Computed values

P_In point defect near the interface of a coherent In₀.₅Ga₀.₅As epilayer on InP(001) (3.8 Å into the InP from interface 1, at a site bonded to 4 P) was studied in HSE06 hybrid DFT (remark: one site in one model; shallow levels aren't counted), where its q(EF = E_VBM), In₀.₅Ga₀.₅As equals 2 e and its charge state with the lowest formation energy for EF at the CBM of In₀.₅Ga₀.₅As equals 1 e.